DFT results

Q: What does HSE06 give for monoclinic Ga4Sc2O9 (space group C2/m)?
A: The calculated bandgap is 4.74 eV.